crystal	case	theory	remark	net growth per cycle (GPC) of Pt at 200 °C [atoms/nm²]
thermal ALD of Pt on Pt(111) with a Pt(CH3)2(cod) pulse, a HI pulse and a final H2 pulse per cycle	doses: 10 Pa for 2 s then 100 Pa for 10 s then 100 Pa for 10 s, with 5 s purges, cod: 1,5-cyclooctadiene	a mean-field microkinetic model on r2SCAN+rVV10//rev-vdW-DF2 (worse than guessing on published processes)	this model missed its lab check; the precursor already loosens a ligand as it lands; the model has no sink for the precursor's carbon, so any that stays limits growth; no growth of Pt, with solid C favoured; that may be false, as this functional puts deposition too far uphill	0.00